Ge4 Ir1 (P3121) by Eliashberg theory (on r2SCAN's linear response, with PBEsol's spin-orbit correction) -> electronic heat capacity coefficient calculated with r2SCAN, after any correction for spin-orbit interaction 4.28 mJ/(mol K²), Tc (anisotropic Eliashberg, r2SCAN, any SOC correction included) 1.0 K, electron-phonon coupling strength 0.47, isotropic Migdal–Eliashberg critical temperature 0.8 K, λL (clean limit) 122 nm, r2SCAN superconducting coherence length in the clean limit, including any spin-orbit correction 383 nm
Al3 Ba1 (Cmcm), spin-orbit: if heavy by r2SCAN with the coupling to phonons -> electronic heat capacity coefficient calculated with r2SCAN, after any correction for spin-orbit interaction 4.79 mJ/(mol K²)